Computed values

According to r2SCAN meta-GGA, orthorhombic La3Mg2Pd2Si4 (lanthanum magnesium palladium silicide) [Immm] has a formation energy per atom of -0.82 eV atom⁻¹.
According to r2SCAN+rVV10, hexagonal intermetallic La3YBi5 [P63/mcm] has a formation energy per atom of -1.09 eV atom⁻¹.
According to r2SCAN+rVV10, CuP15 [P-1] has a formation energy per atom of -0.02 eV atom⁻¹.
At the r2SCAN meta-GGA level, cubic ordered K0.25Li0.75PaS3 [Im-3] shows a formation energy per atom of -1.70 eV atom⁻¹.
At the r2SCAN meta-GGA level, WCr [Pm-3m] shows a formation energy per atom of 0.14 eV atom⁻¹.
According to r2SCAN+rVV10, monoclinic Rb2DyErSe4 (rubidium dysprosium erbium selenide) [P2/m] has a formation energy per atom of -2.04 eV atom⁻¹.
At the r2SCAN+rVV10 level, orthorhombic La3NSe3 [Pnma] shows a formation energy per atom of -2.24 eV atom⁻¹.
At the r2SCAN+rVV10 level, triclinic CoAu2(CN)8·8H2O [P-1] shows a formation energy per atom of -0.36 eV atom⁻¹.
At the r2SCAN meta-GGA level, orthorhombic intermetallic Ba2Ag3In2 [Cmcm] shows a formation energy per atom of -0.36 eV atom⁻¹.
At the r2SCAN meta-GGA level, Zr2Ti5NbCo2 [P4/mbm] shows a formation energy per atom of -0.09 eV atom⁻¹.
According to r2SCAN meta-GGA, orthorhombic intermetallic CaNi5Ga2 [Immm] has a formation energy per atom of -0.23 eV atom⁻¹.
At the r2SCAN meta-GGA level, monoclinic intermetallic Ca2Au2Ga3 [C2/m] shows a formation energy per atom of -0.60 eV atom⁻¹.
At the r2SCAN meta-GGA level, tetragonal SrAg2Si2 (strontium silver silicide) [P4/nmm] shows a formation energy per atom of -0.17 eV atom⁻¹.
According to r2SCAN meta-GGA, trigonal AgRhNpO6 (silver rhodium neptunium oxide) [P-31c] has a formation energy per atom of -1.62 eV atom⁻¹.
At the r2SCAN+rVV10 level, monoclinic C4H6NiS6 [P21/c] shows a formation energy per atom of -0.08 eV atom⁻¹.
At the r2SCAN meta-GGA level, cubic NiIr2S4 (nickel iridium sulfide) [Fd-3m] shows a formation energy per atom of -0.48 eV atom⁻¹.
According to r2SCAN meta-GGA, triclinic Gd6CrSi2S14 [P1] has a formation energy per atom of -1.85 eV atom⁻¹.
According to r2SCAN+rVV10, orthorhombic K8Bi2Po [Immm] has a formation energy per atom of -0.66 eV atom⁻¹.
According to r2SCAN meta-GGA, orthorhombic intermetallic Mg2Rh3Al [Cmmm] has a formation energy per atom of -0.75 eV atom⁻¹.
According to r2SCAN meta-GGA, tetragonal Y2Pd3AuSi4 (yttrium palladium gold silicide) [P-4m2] has a formation energy per atom of -0.85 eV atom⁻¹.
At the r2SCAN meta-GGA level, CaYPd8B2 [P6/mmm] shows a formation energy per atom of -0.61 eV atom⁻¹.
According to r2SCAN meta-GGA, monoclinic Ag4CuF7 (silver copper fluoride) [C2/m] has a formation energy per atom of -1.36 eV atom⁻¹.
At the r2SCAN meta-GGA level, monoclinic ordered La3Mg0.5Zn1.5 [P21/m] shows a formation energy per atom of -0.20 eV atom⁻¹.
According to r2SCAN meta-GGA, tetragonal intermetallic CaPd6Au2 [P42/mnm] has a formation energy per atom of -0.30 eV atom⁻¹.